Simulation summary

Crystal, Space group, Case, Theory, Remark, Substitution energy [eV]
RhInNa₂O₄, P2/m, "Ca at the Na position (site 1 of 2), 1 in every 8 substituted", MACE-MPA-0+D3(BJ) (machine-learned potential), -, -1.9
TaRb₂F₂Br₄, C2/m, "Se at the Br position (site 2 of 2), 1 in every 16 substituted", PET-OMAD-S (machine-learned potential), -, 0.2
ordered In₀.₈Al₀.₂P₀.₈Sb₀.₂, I-4m2, "Se at the P position (next to 4 In), 1 in every 12 substituted", DFT-PBEsol, -, 0.2
CaTeO₄, Pbcn, "N at the O position (next to 2 Te), 1 in every 32 substituted", DFT-r2SCAN, -, 4.6
InAuNi₂Sb, P3m1, "Bi at the Sb position, 1 in every 6 substituted", DFT-PBEsol, -, 0.8
Al₃Ru, P4₂/mnm, "Si at the Al position (9-fold site), 1 in every 24 substituted", MS2, doubtful: it includes the strain energy of another functional's geometry, 0.6
Co₂₁Mn₂B₆, Fm-3m, "Zn at the Co position (3-fold site), 1 in every 21 substituted", r2SCAN+rVV10, doubtful: it includes the strain energy of another functional's geometry, 0.4
SiGe, P4122, "P substituting for Si, 1 in 32", DFT-r2SCAN, doubtful, 0.4
1T-PdTe₂, -, "W at the Pd position, 1 in every 9 substituted", DFT-r2SCAN, "doubtful: a missing or small moment may come from starting with too little spin, or none", 2.3
GaZnTiZr, I-4m2, "Nb at the Zr position, 1 in every 8 substituted", DFT-r2SCAN, -, 0.3
NbRu2Al, Fm-3m, "Ti substituting for Al, 1 in 8", DFT-PBEsol, -, 0.6
Cu₂Au₃Zr₃, P-62m, "Hf at the Zr position, 1 in every 9 substituted", DFT-PBEsol, -, 0.1
BaPdSiGe2, I4mm, "As substituting for Ge, 1 in 10", DFT-PBEsol, doubtful, -0.2
RuV₁₅, Pm-3m, "Fe at the vanadium position (site 4 of 4), 1 in every 30 substituted", DFT (LDA), doubtful: it includes the strain energy of another functional's geometry, -0.8
MoO₂Cl₂, -, "N at the O position (site 2 of 2) in a sheet, 1 in every 8 substituted", DFT-PBEsol, -, 4.5
SnGe₉Si₂, P-4m2, "In at the Sn position, 1 in every 4 substituted", PET-OMAD-S (machine-learned potential), -, 0.2
Mn2HfWO8, Cmmm, "S substituting for O (next to 2 Mn and 1 W), 1 in 16", SCAN+rVV10, not the ground state; doubtful: it includes the strain energy of another functional's geometry, 3.7
Al₈Mo₂Ti, Cm, "Mg at the Ti position, 1 in every 5 substituted", DFT-HSE06, -, 1.5
Zn8S4Se3Te, P3m1, "Br substituting for S (site 3 of 4), 1 in 12", DFT-r2SCAN, -, 1.9
PtSnS₃Te, Cm, "P at the Te position (site 1 of 2), 1 in every 4 substituted", r2SCAN+D3(BJ), -, 0.8
Al₂InC, P6₃/mmc, "Zn at the In position, 1 in every 8 substituted", SOGGA, doubtful: it includes the strain energy of another functional's geometry, 0.3
Sr₆SeTe₅, C2/m, "I at the Te position (site 1 of 3), 1 in every 15 substituted", DFT-PBEsol, doubtful, 0.2
NbNi14Zn, P4/mmm, "Ru substituting for Ni (site 4 of 5), 1 in 28", optB88-vdW, doubtful: it includes the strain energy of another functional's geometry, 0.7
Cd₅MgSeTe₅, Pm, "S at the Te position (site 1 of 5), 1 in every 10 substituted", DFT-PBEsol, -, -0.4